First-principles data

Q: What does PBEsol give for lanthanum yttrium sulfide (LaYS3) (P3m1)?
A: The formation energy is -2.11 eV per atom.

Task: estimate the r²SCAN result for Ta2GeSn (P-6m2).
Answer: formation energy 1.25 eV per atom

Q: What does LDA give for TaV7N8 (Fmm2)?
A: The formation energy is -1.81 eV per atom.

Q: What does PBEsol give for RbNaO (P4/nmm)?
A: The formation energy is -0.83 eV per atom.

Q: What does PET-OMat-S (machine-learned potential) give for MnCu (R-3m)?
A: The formation energy is 0.24 eV per atom.

Task: estimate the PBE+U result for Na4Ti3NiO8 (R-3m).
Answer: formation energy -2.59 eV per atom

Task: estimate the PBE result for Cd3Mg3S5Se (P3m1) (remark: doubtful: it includes the strain energy of another functional's geometry).
Answer: formation energy -1.01 eV per atom

Task: estimate the PW91 result for ScInN2 (Cm) (remark: doubtful: it includes the strain energy of another functional's geometry).
Answer: formation energy -0.83 eV per atom

Q: What does MACE-MPA-0 (machine-learned potential) give for Pb3SnTi2O9 (P4mm)?
A: The formation energy is -2.16 eV per atom.

Task: estimate the AM05 result for La2RuBiO6 (Fm-3m) (remark: doubtful: it includes the strain energy of another functional's geometry).
Answer: formation energy -1.78 eV per atom

Q: What does vdW-DF-C09 give for Ti2MnFe (P4/mmm) (remark: doubtful: it includes the strain energy of another functional's geometry)?
A: The formation energy is -0.40 eV per atom.

Q: What does PBE give for palladium metaarsenate (PdAs2O6) (P-31m)?
A: The formation energy is -0.89 eV per atom.